First-principles data

Formula  Symmetry  System  Functional  Remark  Result
Cu2Nb8O21  C2/m  free holes  r2SCAN+SOC  The undoped crystal's own electrons and holes change the coefficient by 10 μV/K or more up to 10¹⁸ per cm³ at 600 K and up to 10¹⁹ at 900 K, and the second set's often at heavier doping and lower temperature too. Those values, of which some even have their sign reversed, hang on the gap, and on giving electrons and holes the same relaxation time. r2SCAN usually makes a gap too narrow. HSE06 gives these bands a gap of 2.09 eV; The holes are so heavy that they may hop rather than move in bands, which the calculation assumes  absolute Seebeck coefficient S(T = 900 K) at doping level N = 1e+18 cm⁻³ -280 μV/K; absolute Seebeck coefficient S(T = 900 K) at doping level N = 1e+19 cm⁻³ 308 μV/K; absolute Seebeck coefficient S(T = 900 K) at doping level N = 1e+20 cm⁻³ 405 μV/K; absolute Seebeck coefficient S(T = 900 K) at doping level N = 1e+21 cm⁻³ 205 μV/K
ZrSe3  P2_1/m  CB electrons  r2SCAN+SOC  The undoped crystal's own electrons and holes change the coefficient by 10 μV/K or more up to 10¹⁸ per cm³ at 600 K and up to 10¹⁹ at 900 K, and the second set's often at heavier doping and lower temperature too. Those values hang on the gap, and on giving electrons and holes the same relaxation time. r2SCAN usually makes a gap too narrow. HSE06 gives these bands a gap of 0.93 eV  absolute Seebeck coefficient S(T = 900 K) at doping level N = 1e+18 cm⁻³ -240 μV/K; absolute Seebeck coefficient S(T = 900 K) at doping level N = 1e+19 cm⁻³ -372 μV/K; absolute Seebeck coefficient S(T = 900 K) at doping level N = 1e+20 cm⁻³ -302 μV/K; absolute Seebeck coefficient S(T = 900 K) at doping level N = 1e+21 cm⁻³ -130 μV/K
BaMg3Sn2  C2/m  free holes  HSE06+SOC  -  absolute Seebeck coefficient S(T = 900 K) at doping level N = 1e+18 cm⁻³ 20 μV/K; absolute Seebeck coefficient S(T = 900 K) at doping level N = 1e+19 cm⁻³ 20 μV/K; absolute Seebeck coefficient S(T = 900 K) at doping level N = 1e+20 cm⁻³ 22 μV/K; absolute Seebeck coefficient S(T = 900 K) at doping level N = 1e+21 cm⁻³ 31 μV/K
double perovskite LiBa2ReO6  -  CB electrons  HSE06+SOC  -  absolute Seebeck coefficient S(T = 900 K) at doping level N = 1e+18 cm⁻³ -738 μV/K; absolute Seebeck coefficient S(T = 900 K) at doping level N = 1e+19 cm⁻³ -540 μV/K; absolute Seebeck coefficient S(T = 900 K) at doping level N = 1e+20 cm⁻³ -343 μV/K; absolute Seebeck coefficient S(T = 900 K) at doping level N = 1e+21 cm⁻³ -152 μV/K
RbNbB2O6  Pmn21  holes  HSE06+SOC  -  absolute Seebeck coefficient S(T = 900 K) at doping level N = 1e+18 cm⁻³ 792 μV/K; absolute Seebeck coefficient S(T = 900 K) at doping level N = 1e+19 cm⁻³ 594 μV/K; absolute Seebeck coefficient S(T = 900 K) at doping level N = 1e+20 cm⁻³ 395 μV/K; absolute Seebeck coefficient S(T = 900 K) at doping level N = 1e+21 cm⁻³ 195 μV/K
Cu2HgSnTe2S2  C2  free holes  r2SCAN+SOC  The undoped crystal's own electrons and holes change the coefficient by 10 μV/K or more up to 10¹⁹ per cm³ at 300 K, up to 10²⁰ at 600 K and up to 10²⁰ at 900 K, and the second set's often at heavier doping and lower temperature too. Those values, of which some even have their sign reversed, hang on the gap, and on giving electrons and holes the same relaxation time. r2SCAN usually makes a gap too narrow. HSE06 gives these bands a gap of 0.51 eV  absolute Seebeck coefficient S(T = 900 K) at doping level N = 1e+18 cm⁻³ -85 μV/K; absolute Seebeck coefficient S(T = 900 K) at doping level N = 1e+19 cm⁻³ -59 μV/K; absolute Seebeck coefficient S(T = 900 K) at doping level N = 1e+20 cm⁻³ 168 μV/K; absolute Seebeck coefficient S(T = 900 K) at doping level N = 1e+21 cm⁻³ 146 μV/K
BaCu2SnS4  C2  holes  HSE06+SOC  -  absolute Seebeck coefficient S(T = 900 K) at doping level N = 1e+18 cm⁻³ 781 μV/K; absolute Seebeck coefficient S(T = 900 K) at doping level N = 1e+19 cm⁻³ 583 μV/K; absolute Seebeck coefficient S(T = 900 K) at doping level N = 1e+20 cm⁻³ 384 μV/K; absolute Seebeck coefficient S(T = 900 K) at doping level N = 1e+21 cm⁻³ 189 μV/K
alpha-Na2PtO3  -  free holes  r2SCAN+SOC  -  absolute Seebeck coefficient S(T = 900 K) at doping level N = 1e+18 cm⁻³ 826 μV/K; absolute Seebeck coefficient S(T = 900 K) at doping level N = 1e+19 cm⁻³ 628 μV/K; absolute Seebeck coefficient S(T = 900 K) at doping level N = 1e+20 cm⁻³ 430 μV/K; absolute Seebeck coefficient S(T = 900 K) at doping level N = 1e+21 cm⁻³ 230 μV/K
NaCa2Si3O8(OH)  P-1  holes  HSE06+SOC  The holes are so heavy that they may hop rather than move in bands, which the calculation assumes  absolute Seebeck coefficient S(T = 900 K) at doping level N = 1e+18 cm⁻³ 861 μV/K; absolute Seebeck coefficient S(T = 900 K) at doping level N = 1e+19 cm⁻³ 663 μV/K; absolute Seebeck coefficient S(T = 900 K) at doping level N = 1e+20 cm⁻³ 464 μV/K; absolute Seebeck coefficient S(T = 900 K) at doping level N = 1e+21 cm⁻³ 265 μV/K
TaMnFeGe  F-43m  free holes  HSE06+SOC  -  absolute Seebeck coefficient S(T = 900 K) at doping level N = 1e+18 cm⁻³ 678 μV/K; absolute Seebeck coefficient S(T = 900 K) at doping level N = 1e+19 cm⁻³ 489 μV/K; absolute Seebeck coefficient S(T = 900 K) at doping level N = 1e+20 cm⁻³ 301 μV/K; absolute Seebeck coefficient S(T = 900 K) at doping level N = 1e+21 cm⁻³ 144 μV/K
CdZnSeS  R3m  free holes  HSE06+SOC  -  absolute Seebeck coefficient S(T = 900 K) at doping level N = 1e+18 cm⁻³ 637 μV/K; absolute Seebeck coefficient S(T = 900 K) at doping level N = 1e+19 cm⁻³ 440 μV/K; absolute Seebeck coefficient S(T = 900 K) at doping level N = 1e+20 cm⁻³ 254 μV/K; absolute Seebeck coefficient S(T = 900 K) at doping level N = 1e+21 cm⁻³ 114 μV/K
Y4C3  I-43d  CB electrons  HSE06+SOC  -  absolute Seebeck coefficient S(T = 900 K) at doping level N = 1e+18 cm⁻³ -613 μV/K; absolute Seebeck coefficient S(T = 900 K) at doping level N = 1e+19 cm⁻³ -426 μV/K; absolute Seebeck coefficient S(T = 900 K) at doping level N = 1e+20 cm⁻³ -239 μV/K; absolute Seebeck coefficient S(T = 900 K) at doping level N = 1e+21 cm⁻³ -104 μV/K
InAsSe3  Cmc21  electrons  HSE06+SOC  -  absolute Seebeck coefficient S(T = 900 K) at doping level N = 1e+18 cm⁻³ -585 μV/K; absolute Seebeck coefficient S(T = 900 K) at doping level N = 1e+19 cm⁻³ -394 μV/K; absolute Seebeck coefficient S(T = 900 K) at doping level N = 1e+20 cm⁻³ -227 μV/K; absolute Seebeck coefficient S(T = 900 K) at doping level N = 1e+21 cm⁻³ -107 μV/K
Cu3AuS2  P1  CB electrons  HSE06+SOC  -  absolute Seebeck coefficient S(T = 900 K) at doping level N = 1e+18 cm⁻³ -598 μV/K; absolute Seebeck coefficient S(T = 900 K) at doping level N = 1e+19 cm⁻³ -404 μV/K; absolute Seebeck coefficient S(T = 900 K) at doping level N = 1e+20 cm⁻³ -217 μV/K; absolute Seebeck coefficient S(T = 900 K) at doping level N = 1e+21 cm⁻³ -72 μV/K
SrSiP2  I-42d  free holes  HSE06+SOC  -  absolute Seebeck coefficient S(T = 900 K) at doping level N = 1e+18 cm⁻³ 540 μV/K; absolute Seebeck coefficient S(T = 900 K) at doping level N = 1e+19 cm⁻³ 343 μV/K; absolute Seebeck coefficient S(T = 900 K) at doping level N = 1e+20 cm⁻³ 164 μV/K
NaGaH3BP2O10  C2/c  free holes  HSE06+SOC  The holes are so heavy that they may hop rather than move in bands, which the calculation assumes  absolute Seebeck coefficient S(T = 900 K) at doping level N = 1e+18 cm⁻³ 881 μV/K; absolute Seebeck coefficient S(T = 900 K) at doping level N = 1e+19 cm⁻³ 682 μV/K; absolute Seebeck coefficient S(T = 900 K) at doping level N = 1e+20 cm⁻³ 484 μV/K; absolute Seebeck coefficient S(T = 900 K) at doping level N = 1e+21 cm⁻³ 286 μV/K